Calculated properties

DFT-r2SCAN predicts that monoclinic Co2NiPt3 (space group C2/m) has a calculated density of 15.67 g/cm³, a cohesive energy per atom of 5.29 eV/atom and a DOS at the Fermi level of 0.624 per eV per atom.
r2SCAN+rVV10 gives AcIrSe3 (space group Pnma) a calculated density of 9.34 g/cm³, a ΔE vs. competing phases of 26 meV/atom and a cohesive energy per atom of 5.23 eV/atom.
DFT-r2SCAN predicts that monoclinic Bi2WO6 (space group C2/m) has a calculated density of 9.30 g/cm³, a ΔE vs. competing phases of 20 meV/atom and a cohesive energy per atom of 5.09 eV/atom. In experiments on Bi2WO6 (Pca21), the density is 9.5 g/cm³.
DFT-r2SCAN predicts that Heusler LiNi2Ge (space group Fm-3m) has a calculated density of 7.38 g/cm³, a ΔE vs. competing phases of 7 meV/atom, a cohesive energy per atom of 4.00 eV/atom and a DOS at the Fermi level of 0.63 per eV per atom.